V2GaS4 [I41/amd], -1% uniaxial strain along [110]
functional: DFT-HSE06
magnetic moment: 0.0 μB/atom

Sr2Mn2OSe2F2 [I4/mmm], spins ferromagnetic
functional: DFT-PBEsol
magnetic moment: 0.9 μB/atom

VMgF6 [C2/m, monoclinic], C2/m-ordered, unlike-pair fraction 56%
functional: DFT-HSE06
magnetic moment: 0.1 μB/atom

Sc3Ti3FeBiSb [P-62m]
functional: MVS
magnetic moment: 0.3 μB/atom

Fe3Ge [Pm-3m, cubic], ε_[001] = +2%, uniaxial
functional: PBEsol+SOC
magnetic moment: 1.6 μB/atom
measured: unstrained Fe3Ge (cubic L1_2 (ε1), Pm-3m): saturation moment per atom 1.65 μB (0 K)

MoK2OCl5 [I4mm, tetragonal]
functional: DFT-r2SCAN
magnetic moment: 0.1 μB/atom

wolframite-type NiMoO4 [P2/c], -1% biaxial strain in the (001) plane
functional: DFT-HSE06
magnetic moment: 0.3 μB/atom

FeOBr [P2/c, monoclinic]
functional: r2SCAN+rVV10
magnetic moment: 0.0 μB/atom

ZnCuCoSr [R3m, rhombohedral], lattice parameters set to SrPdCuZn values
functional: DFT (LDA)
magnetic moment: 0.1 μB/atom

IrCr5 [P4/mmm, tetragonal], biaxial ε∥ = -1%, (100) plane
functional: GAM
remark: doubtful: the run may have ended in a false, metastable or unconverged electronic or spin state
magnetic moment: 0.4 μB/atom

Pt2NiCo2 [R3m, rhombohedral]
functional: AM05
magnetic moment: 1.0 μB/atom

Ti2WCr3C6 [C2/m, monoclinic], ε_[010] = -4.5%, uniaxial
functional: DFT-r2SCAN
magnetic moment: 0.5 μB/atom

InMn2Rh3 [P4/mmm]
functional: MS1
magnetic moment: 1.4 μB/atom

Ni4PtPd2Fe [Pmmm, orthorhombic], lattice parameters set to FeCo2PtNi4 values
functional: optB86b-vdW
magnetic moment: 0.7 μB/atom

NiPt3 [P4/mmm, tetragonal], uniaxially strained by +1.6% along [001], zero transverse strain
functional: MS-B86bl
magnetic moment: 0.5 μB/atom

NiPt6ReMn [Fmm2, orthorhombic]
functional: DFT-r2SCAN
remark: doubtful
magnetic moment: 0.4 μB/atom